Within HISS, V_O with 2 Al replacing 2 adjacent Hf near the a-HfO<sub>2</sub>/a-SiO<sub>2</sub> interface (1.2 Å into the amorphous HfO2 from interface 1) (remark: one site in one model; the glass itself may hold the carrier; a nearby site is lower; a lower state of another sort isn't counted; includes a wider rearrangement of the stack; involves a charge at which the stack's own anions bond to each other; the same calculation in HSE06 missed its lab check) is found to have an E(+2/0) − E<sub>V</sub>, with E<sub>V</sub> of amorphous HfO<sub>2</sub> of 0.84 eV. Within DFT (r2SCAN), interstitial O near the interface of amorphous HfO2 on amorphous Al2O3 (1.9 Å into the amorphous Al2O3 from interface 1, bonded to 1 Al + 2 Hf at charge +2, bonded to 2 Al + 1 Hf at charge -2) (remark: one site in one model; the defect moves or rebonds away from this site; not converged with the cell's size; its depth differs with its charge; the same calculation in HSE06 missed its lab check) is found to have an E(0/-2) − E<sub>V</sub>, with E<sub>V</sub> of amorphous HfO<sub>2</sub> of 1.63 eV. a Ga vacancy near the HfO<sub>2</sub>/GaN(0001) interface (6.1 Å into the GaN from interface 1, the Ga face, (0001), of GaN against HfO2, at a site bonded to 4 N) was studied in hybrid DFT (HSE06) (remark: one site in one model; the defect moves or rebonds away from this site; this method missed its lab check), where its E(+3/0) − E<sub>V</sub>, with E<sub>V</sub> of amorphous HfO<sub>2</sub> equals 2.15 eV and its E<sub>CBM</sub>(a-HfO<sub>2</sub>) − ε(+3/0) equals 3.41 eV. H_i near the a-HfO<sub>2</sub>/1L-WS<sub>2</sub> interface (0.4 Å into the monolayer WS2 from interface 2, bonded to 1 O at charge +1, bonded to 1 Hf at charge -1) was studied in HSE06+D3(BJ) (remark: one site in one model; one charge is only metastable; this method missed its lab check), where its E(+1/-1) − E<sub>V</sub>, with E<sub>V</sub> of amorphous HfO<sub>2</sub> equals 4.14 eV and its E<sub>CBM</sub>(a-HfO<sub>2</sub>) − ε(+1/-1) equals 1.42 eV.